First-principles data

| Formula | Space group | System | Functional | Remark | Result |
|---|---|---|---|---|---|
| BaNi$_3$Ga$_2$(100) | P$\bar{1}$, #2 | 8.2 Å thin film | HSE06 hybrid DFT | doubtful: it includes the strain energy of another functional's geometry | surface energy σ 1.07 J/m2 |
| Sr$_2$MgAg$_3$Bi$_4$ | P$\bar{4}$m2, #115 | neutral $\mathrm{V_{Ag}}$ (4-fold site), 30-atom simulation cell | r2SCAN meta-GGA | - | mean outward relaxation of the nearest neighbours around the defect -0.158 Å; maximum host-atom displacement Δr$_{max}$ 0.191 Å |
| MnAu$_4$Ag | P4/mmm, #123 | - | vdW-DF-C09 | not the ground state | net spin moment 0.71 μB/atom |
| LaYCo2 | Amm2 | - | r2SCAN meta-GGA | - | cell volume per atom 21.4 Å^3/atom |